Computed values

Calculations on tetragonal (P42/nmc) ZrO2 with Sr on 6.25% of the cation sites and compensating vacancies on 3.12% of the O sites (clamped to the polar phase's (111) plane at -2% biaxial strain, in its own lowest orientation, one quasi-random Zr30Sr2O62 cell) with HSE06 on r2SCAN+rVV10 geometries (remark: the same calculation in r2SCAN+rVV10 missed its lab check) yield a ΔE relative to the polar Pca2_1 film of -25.0 meV per formula unit.
Calculations on a C atom (bonded to N and 3 C; one of 2 alike) of intact adsorbed SiH2(NHtBu)2 on bare (-111) surface of monoclinic ZrO$_2$ (coverage 0.75 per nm²) with PBEsol ΔSCF on r2SCAN+rVV10 geometries (remark: its lab check passed, but had no case like this) yield an E$_B$(C 1s) (adsorbate-free surface E$_{vac}$ = 0, calibrated to one experimental line) of 291.11 eV.
Calculations on F occupying the oxygen site in amorphous 1:3:6 In-Ga-Zn oxide (at an O site originally bonded to Zn at 1.93 Å, Zn at 1.98 Å, Zn at 2.00 Å, Zn at 2.11 Å) with HSE06 (remark: a learned potential made the glass; not checked against measurements; one site in one model) yield a Fermi level, counted upwards from the conduction band minimum, at which the ion takes two electrons and parts into a neutral O vacancy and a distant ion (charge +1) of 0.49 eV.
Calculations on the reaction Ti(CH3)Cl3* → Ti(CH3)Cl2* + Cl* on Al-terminated γ-TiAl(110) precovered with 17.5 Al per nm² (1.37 nm² cell) with harmonic transition-state theory on RPBE//rev-vdW-DF2 (remark: DFT didn't follow the whole path; may be too fast, as any rise to the separated fragments isn't counted; the reactant is unbound in this method, so this means little) yield a log10 of the forward rate constant in s⁻¹ at 200 °C of 11.0, a log10 of the forward rate constant in s⁻¹ at 300 °C of 11.3 and a log10 of the forward rate constant in s⁻¹ at 400 °C of 11.5.